formula, case, functional, remark, result
glassy Ga2O3, "O atom (bonded to 3 Ga; 3.63 Å from the defect) at interstitial H (charge -1; as a hydroxyl; nearest metals Ga at 2.4 Å, Ga at 2.5 Å, Ga at 2.6 Å, Ga at 2.6 Å and Ga at 2.9 Å)", LAK on r2SCAN geometries, such values missed their lab check; a learned potential made the glass; metals trap two of the electrons; includes a lasting rearrangement of the glass, quadrupole coupling C_Q of ¹⁷O 5.60 MHz
hydroxylated anatase TiO2(001) with 4.7 terminal OH/nm², "reaction O-Ti(OtBu)3* + H2O → O-Ti(OH)(OtBu)2* + tBuOH (co-reactant's ligand exchange; following O-H* + Ti(OtBu)4 → O-Ti(OtBu)3* + tBuOH; the grafted Ti is bonded to one O and one OH of the surface), 1.28 nm² slab cell", transition-state theory on rev-vdW-DF2//r2SCAN+rVV10, r2SCAN+rVV10 missed its lab check on barriers; the products lie above the transition state, "log10 of the rate of crossing the barrier in s⁻¹ (from the gas at 1 Torr, per free site, 100 °C) 3.7; log10 of the rate of crossing the barrier in s⁻¹ (from the gas at 1 Torr, per free site, 200 °C) 3.3; log10 of the rate of crossing the barrier in s⁻¹ (from the gas at 1 Torr, per free site, 300 °C) 3.0; log10 of the rate of crossing the barrier in s⁻¹ (from the gas at 1 Torr, per free site, 400 °C) 2.8; log10 of the rate constant of crossing the barrier in s⁻¹ (from the adsorbed state, 100 °C) 7.4; log10 of the rate constant of crossing the barrier in s⁻¹ (from the adsorbed state, 200 °C) 8.5"